When an isolated pair of neutral B and K atoms (lowest electronic state found, classical scattering by the repulsive part of the potential, by centre-of-mass energy) is calculated with scalar-relativistic PBE0 (remark: not checked against measurements), the elastic momentum-transfer cross section Q_m at 100 eV is 2.05 Å², the elastic momentum-transfer cross section Q_m at 300 eV is 1.04 Å², the elastic momentum-transfer cross section Q_m at 1000 eV is 0.403 Å² and the elastic momentum-transfer cross section Q_m at 3000 eV is 0.150 Å². We ran r2SCAN+rVV10 on a Pca2_1 HfO2 (101) slab in vacuum (8 cation layers) (bulk P ∥ c, 3 HCl/face taken up in a 36 Å² cell, P+ and P− faces as cut) (remark: not checked against measurements; the film left that phase as it relaxed, and what it became depends on the search) and found that its half the slab's total excess 2D stress along the 5.01 Å lattice vector (tensile positive) is -2.23 N/m, its excess in-plane normal force per unit width per face perpendicular to the 5.01 Å cell edge (positive in tension) is 4.03 N/m and its absolute off-diagonal in-plane component of the excess stress tensor per face, with one axis along the 5.01 Å cell edge is 0.08 N/m. When the reaction Si-CH3 + H2O → Si-OH + CH4 of one molecule with one Si-CH3 bond in organosilicate glass (SiCOH) with one methyl group to each Si (modelled as Si22C22O33H66) (at one 1.85 Å bond picked for a low transition state, with the attacked Si bonded to 2 O and 2 C, and the leaving C to 3 H and 1 Si at angles of 111°, 111° and 113° to the bond) is calculated with r2SCAN on r2SCAN+rVV10 geometries (remark: the same calculation in r2SCAN+rVV10 missed its lab check on reaction energies; the glass is a bond-switching model), the energy of reaction (referenced to the free gas and pristine glass, with the byproduct desorbed to the gas phase, negative when favorable) is -1.27 eV. We ran DD-r2SCAN on Sn on Ti's site in anatase TiO2 (I41/amd) (in its lowest form at each charge) (remark: not checked against measurements) and found that its V_rel (q = +1, E_F = VBM) is 8.3 Å³ and its V_rel (q = +1, E_F = CBM) is 8.1 Å³. When oxygen interstitial (O_i) in amorphous InGaZnO4 (site of a peroxide dumbbell at defect charge 0, one O lying 1.88 Å from Ga and 2.07 Å from Zn, its partner 2.00 and 2.22 Å from two Zn atoms, Fermi level at E_C, half of one O2 molecule as reference) is calculated with DD-PBE0 (remark: a learned potential made the glass; not checked against measurements, and a related check on crystals missed; a single hole may be bound too weakly; one site in one model), the formation energy at charge -1 is 0.15 eV. When Sb_5 cluster adsorbed on Mo(110) (lowest-energy structure lying parallel to the surface) is calculated with r2SCAN+rVV10, the minimum intra-cluster Sb-Sb bond length is 3.11 angstrom, the distance to the nearest surface Mo atom is 2.67 angstrom, the Σq_Bader over the cluster atoms is -1.30 e, the Σm_Hirshfeld over the cluster atoms (spin only) is 0.0 μB and the metal–support adhesion energy of the whole cluster, with the free cluster held in its adsorbed shape (positive if bound) is 18.15 eV. We ran ωB97M-V//ωB97X-D3(BJ) on the gas-phase dissociative electron attachment e⁻ + NiF(dmap) → NiF + dmap⁻ (dmap: 1-dimethylamino-2-propoxo) (remark: not checked against measurements) and found that its thermodynamic energy threshold E_thr at 0 K is 2.75 eV. When RP-structured Sr2HfO4 (epitaxial (001) film, +2% in-plane biaxial strain, P42/ncm symmetry) is calculated with GGA-PBEsol (remark: not checked against measurements), the softest optical mode frequency at Γ (28 atoms per cell, LO-TO splitting not included) is 57 cm^-1 and the highest optical phonon frequency at q = 0 (28-atom cell, no non-analytical correction) is 752 cm^-1. We ran r2SCAN+rVV10 on polar orthorhombic (Pca21) HfO2 with Ti on 6.25% of the cation sites ((001) film at -2% biaxial strain, one quasi-random Hf30Ti2O64 cell, uniform polarization reversal with the polar and spacer layers swapping roles) (remark: not checked against measurements) and found that its energy barrier for polarization reversal is 91.0 meV per formula unit, its energy difference between the reversed and initial states at fixed dopant positions is 0.0 meV per formula unit and its c-axis spontaneous polarization, half the polarization change on switching is 61.5 μC/cm2. When an O atom (bonded to 3 Ga at 1.84 to 1.95 Å) in amorphous In-Ga-Zn oxide (In:Ga:Zn = 2:3:1) (defect-free, quenched sample 2) is calculated with HSE06 on r2SCAN geometries (remark: such values missed their lab check; a learned potential made the glass), the oxygen-17 quadrupolar coupling C_Q is 6.28 MHz. When a nitrogen–vacancy defect pair (N_{O}–Vac_{O}) in HfSiO4 (I41/amd) (charge +2, spin 1/2, about Cs symmetry, nucleus: Si with 3 O at 1.63 Å and 1 N at 1.77 Å, 1.77 Å from the atom with the most spin) is calculated with DD-PBE0 on HSE06 geometries (remark: the isotropic part lacks core polarization), the ²⁹Si isotropic hf coupling (A_xx + A_yy + A_zz)/3 is 31.8 MHz and the axial spin-dipolar term b of the ²⁹Si A-tensor (A∥ = a_iso + 2b) is 0.96 MHz. When the gas-phase bond fission of B(GeH3)Cl2 yielding B(GeH3)Cl + Cl is calculated with r2SCAN-D4//ωB97X-D3(BJ) (remark: not checked against measurements), the BDE(0 K) is 4.97 eV. We ran PBE0-D3(BJ)/SMD//B3LYP-D4 on aqueous-phase scission of the titanium–oxygen bond in Ti(OH)3-OTi(OH)3 (a molecular model for TiO2) by the Cl⁻ ion (3 additional explicit H₂O, etchant at 1 mol L⁻¹, path starting with binding of the new group at the metal center) (remark: this method missed its lab check; the change with temperature is unreliable; the metal has fewer neighbors than in many solids, so may react far more easily than its film; the metal may hold too few waters; ωB97M-V's barriers on metals are below measured ones; forms with a further bridge, which can be much lower, were left out) and found that its log10(k_Eyring/s⁻¹) per bond at 80 °C with 1 mol/L etchant is 3.0. We ran RPBE on r2SCAN geometries on a ruthenium dopant on a niobium site in NbC (niobium carbide) (Fm-3m) (remark: not checked against measurements; the ideal crystal is unstable in this method) and found that its heat of solution of ruthenium (references: bulk Ru and bulk Nb) is 3.12 eV. When slip by 1/2[1-10] on (110) in AlSb (F-43m) is calculated with HSE06 on r2SCAN geometries (remark: not checked against measurements), the unstable stacking fault energy γ_usf with relaxation only normal to the slip plane is 1327 mJ/m². When the (0001) surface of ruthenium with a quarter monolayer of oxygen in a (2×2) array of hcp hollows, following uptake of 7.9 chlorine atoms per square nanometer (surface unit cell of 1.01 nm²) is calculated with r2SCAN+rVV10 (remark: this method missed its lab check on level shifts), the work function is 6.11 eV and the work-function difference, modified minus unmodified surface is 0.82 eV. When an In atom (bonded to 4 O; 3.10 Å from the defect) at an O vacancy holding two H (charge 0; as two H on metals; the missing O was bonded to 2 In and 1 Ga; nearest metals Ga at 1.9 Å, In at 2.1 Å, In at 2.2 Å, Ga at 3.6 Å and In at 3.7 Å) in amorphous In-Ga oxide (In:Ga = 1:1) is calculated with r²SCAN (remark: not checked against measurements; a learned potential made the glass; with the core hole its sign may differ), the initial-state In 1s core-level binding energy shift relative to the In average in the defect-free film is 0.02 eV and the initial-state In 1s core-level binding energy shift relative to the same atom in the defect-free structure is 0.03 eV. When an ordered monolayer of the thiol C2H6S (R-SH → RS* + ½ H2, R = ethyl) on clean Co(0001) (3.81 molecules/nm², 1 per cell) is calculated with rev-vdW-DF2, the avg. no. of bonds to substrate is 3 per molecule and the mean bond length between adsorbate S and surface Co is 2.23 angstrom. When Y,Ce-codoped m-Hf0.5Zr0.5O2 (P21/c), 12.5% Y and 6.25% Ce per cation site, compensating V_O on 3.12% of O sites (fully relaxed, single Hf13Zr13Y4Ce2O62 SQS) is calculated with HSE06 on r2SCAN+rVV10 geometries (remark: not checked against measurements; the monoclinic phase is strongly distorted), the calculated energy band gap (counting any defect levels) is 3.7 eV. When an ordered monolayer of the phosphonic acid C6H7O3P (R-PO(OH)2 → RPO3* + H2, R = phenyl) on bare Cu(111) (3.64 molecules per nm², 1 per cell) is calculated with BEEF-vdW on rev-vdW-DF2 geometries (remark: this kind of calculation missed its lab check; such changes were mostly too negative), the coating-induced work function change is -0.63 eV. We ran GGA-PBEsol on the band of the C-C stretch of CH3 bonded to C (mixed with the rock of CH3 bonded to C; bend of CH bonded to two C and Ru; one mode per cell) at the reacting site after the step O-H* + Ru(EtCp)(dmpd) → O-Ru(EtCp)* + Hdmpd (dmpd = 2,4-dimethylpentadienyl) on α-cristobalite SiO2(101) with 4.9 single silanols per nm² (1.6 nm² cell) (remark: not checked against measurements; the product may have lower forms) and found that its IR intensity per cell with the field normal to the surface is 0.7 km/mol. When KCu4S3 (potassium copper sulfide) (P4/mmm) (geometry optimized at the r²SCAN level) is calculated with r2SCAN + Boltzmann transport with a constant relaxation time (remark: this method missed its lab check on Hall coefficients for a constant mean free path; so anisotropic that a polycrystal's value can lie far from the mean), the low-field Hall coefficient R_0 for H ∥ a at T = 295 K is 9.98 ×10⁻¹⁰ m³/C, the low-field ordinary Hall coefficient R_H at 295 K for B ∥ c is 3.04 ×10⁻¹⁰ m³/C and the direction-averaged ordinary low-field Hall coefficient R_H at 295 K (negative for electrons) is 7.67 ×10⁻¹⁰ m³/C. When the dissociation of adsorbed TiI3 into adsorbed TiI2 and I on the N/Ti-terminated TiN(100) surface is calculated with r2SCAN+rVV10//rev-vdW-DF2 (remark: the same calculation in rev-vdW-DF2 missed its lab check; the saddle has no imaginary mode on a rigid slab), the barrier height from the adsorbed reactant to the transition state is 0.60 eV. We ran PBEsol (partly with r2SCAN force constants) + T-matrix and Boltzmann transport on a phosphorus dopant on a nitrogen site in 2H-AlN (uncharged defects at 1E20/cm3, 300 K, relaxation-time approx.) (remark: the same calculation in r2SCAN missed its lab check) and found that its upper cutoff frequency for 50% of the cumulative phonon thermal conductivity is 3.4 THz and its phonon MFP at 50% thermal conductivity accumulation is 410 nm. When a tantalum dopant on a silicon site in ordered Ge0.25Si0.75 (P-4m2) (chemically ordered alloy, 2g lattice site, coordination shell of 2 Si and 2 Ge with mean radius 2.38 Å, chemical potential limit most favourable to the defect (Ta: -1.38 eV, Si: 0 eV, pure elements taken as zero)) is calculated with r2SCAN with HSE06 band edges (remark: the defect may not keep this charge in a larger cell; not checked against measurements), the defect formation energy at the valence band maximum (q = -2) is 7.14 eV. When wurtzite AlN with Li on 2.08% of the cation sites and Hf on 4.17% of the cation sites (stress-free, one quasi-random Al45Hf2LiN48 cell, single domain) is calculated with LDA (remark: not checked against measurements), the elastic constant C11 is 371 GPa, the elastic constant C12 is 142 GPa, the elastic constant C13 is 118 GPa, the elastic constant C33 is 325 GPa and the elastic constant C44 is 110 GPa. We ran r2SCAN-D4/SMD//B3LYP-D4 on H2F3⁻-induced splitting of Si(OSiH3)2F-OSiH3 (SiO2 model cluster) at its Si–O bond under aqueous conditions (associative pathway, 3 additional explicit waters, etchant concentration 1 mol/L) (remark: this method missed its lab check; the change with temperature is unreliable) and found that its log10(k_Eyring/s⁻¹) per bond at 80 °C with 1 mol/L etchant is 4.6. When the IrF3* → IrF2* + F* step on the Si-terminated IrSi(011) slab (axes b < a < c) is calculated with rev-vdW-DF2 (remark: this method missed its lab check; further bonds break past the saddle), the barrier height from the adsorbed reactant to the transition state is 0.13 eV. When an O atom (bonded to 2 In and 1 Zn; 3.22 Å from the defect) at an O vacancy holding one H (charge -1; as H on metal; the missing O was bonded to 3 In and 1 Zn; nearest metals In at 1.8 Å, In at 2.0 Å, Zn at 2.1 Å, In at 3.2 Å and In at 3.4 Å) in amorphous In-Zn oxide (In:Zn = 2:1) is calculated with r²SCAN (remark: not checked against measurements; a learned potential made the glass; it may ionize in a larger cell; metals trap two of the electrons, and in HSE06 such forms are almost never as stable as charge +1; includes a lasting rearrangement of the glass; without the cell's charged background, about 0.2 eV higher per unit of positive charge; with the core hole its sign may differ), the initial-state O 1s core-level binding energy shift relative to the O average in the defect-free film is -0.21 eV and the initial-state O 1s core-level binding energy shift relative to the same atom in the defect-free structure is 0.14 eV. We ran rev-vdW-DF2 on substitutional Ta at the Ni site 0.2 Å below the Al/Ni-terminated NiAl(110) surface and found that its Ta height above the topmost atoms of the clean surface is 0.14 angstrom, its off-site relaxation distance of tantalum is 0.34 angstrom, its shortest Ta–Al distance is 2.64 angstrom, its shortest Ta–Ni distance is 2.82 angstrom, its Bader net atomic charge Q(Ta) is -0.58 e and its maximum host-atom displacement is 0.19 angstrom. We ran ωB97M-V/SMD//B3LYP-D4 with no outer waters on the aqueous species ScF(OH)(H2O)4⁺ (octahedrally coordinated, singlet spin state) and found that its partial charge on Sc from IAO population analysis is 1.43 e, its IAO charge q(F) of the ligand atom is -0.61 e, its IAO charge on the hydroxide ligand is -0.51 e, its mean IAO charge of the aqua ligands is 0.17 e and its highest IAO charge on any H atom is 0.442 e. We ran RPBE//rev-vdW-DF2 on SiBrI3/TiSi(210) (Si termination, lattice parameters b < c < a) (remark: the same calculation in rev-vdW-DF2 missed its lab check on binding energies; an adsorbate has partly split; some starts fell apart, so it may be short-lived) and found that its harmonic ΔG_ads at 200 °C, 10 Pa is 0.46 eV, its harmonic ΔG_ads at 300 °C, 10 Pa is 0.72 eV and its harmonic ΔG_ads at 400 °C, 10 Pa is 0.97 eV.